Computed values

Task: estimate the HSE06 (partly with r2SCAN force constants) + T-matrix and Boltzmann transport result for Mn incorporated on the In sublattice in indium gallium zinc oxide (No. 160) (ordered model, charge +1, 3 unpaired electrons, no free-carrier scattering, averaged over directions) (remark: the same calculation in r2SCAN missed its lab check on dopants that give free carriers; the defect's scattering is probably a little low; leaves out scattering by the defect's spin or reorientation; the change in the bonds probably reaches beyond the atoms calculated; the real, disordered material conducts heat much less well).
Answer: critical defect density nc for a 10% loss of lattice thermal conductivity (LTC) at 300 K 9.4e+19 per cm³

Q: What does PBEsol (partly with r2SCAN force constants) + T-matrix and Boltzmann transport give for Mn incorporated on the In sublattice in bixbyite indium(III) oxide (No. 206) (C2-symmetric In site, charge +2, 2 unpaired electrons, no free-carrier scattering) (remark: the same calculation in r2SCAN missed its lab check on dopants that give free carriers; the defect's scattering is probably a little low; leaves out scattering by the defect's spin or reorientation)?
A: The critical defect density nc for a 10% loss of lattice thermal conductivity (LTC) at 300 K is 6.9e+19 per cm³.